| compound | space group | theory | calculated electronic band gap [eV] |
|---|---|---|---|
| MnGe2 | C2/m | r2SCAN | 0.00 |